Calculations on MgBaOPo (P6₃mc) (+2% (0001) biaxial strain) with DFT-r2SCAN yield a lowest optical-branch frequency at the BZ center (negative for an imaginary mode) of 38.25 cm^-1.
With DFT-r2SCAN, we obtain for CdCu₂GeTe₄ (I-42m) (uniaxial strain ∥ [001]: +1.6%) a lowest optical-branch frequency at the BZ center (negative for an imaginary mode) of 44.63 cm^-1.
Calculations on SnTaZrTe₆ (P3m1) with r2SCAN+D3(BJ) yield a lowest optical-branch frequency at the BZ center (negative for an imaginary mode) of 17.48 cm^-1.
Calculations on In₂Cu₂Co (P3m1) (under 16 GPa pressure) with DFT-PBEsol yield a lowest optical-branch frequency at the BZ center (negative for an imaginary mode) of 118.8 cm^-1.